{"formula": "TiSiO4", "sg": "P2/c", "case": "at 16 GPa", "xc": "MS2", "CBM effective mass [mₑ]": 2.34}